Calculated properties

Calculations on RuZn3 (#194) with WC yield a formation energy of -0.15 eV per atom.

With HISS, we obtain for InGaB2P4 (Amm2) a volume of 16.5 Å³ per atom.

With DFT-PBEsol, we obtain for Zn3Pt2Y (#44) a phonon-limited resistivity at 300 K of 31.0 μΩ cm.

Calculations on K2RbP (#225) with DFT-PBEsol yield a bulk modulus of 17 GPa.